Computed values

Within DFT-LDA, ZnHgSe₂ (R3m) (+0.8% biaxial strain in the (11-20) plane) is found to have an energy relative to the unstrained cell of 0.885 meV/atom and a mean in-plane stress, positive in tension of 0.783 GPa.
Within DFT-LDA, zincblende SiGe is found to have a volume of 20.9 Å³/atom.
MgB2Br8 (P-3m1) was studied in PET-OMat-S+D3(BJ) (machine-learned potential), where its volume equals 30.1 Å³/atom.
Within MACE-MPA-0 (machine-learned potential), rock-salt CdS (Fm-3m) (+3% biaxial strain in the (001) plane) is found to have an energy relative to the unstrained cell of 11.97 meV/atom and a mean in-plane stress, positive in tension of 2.814 GPa.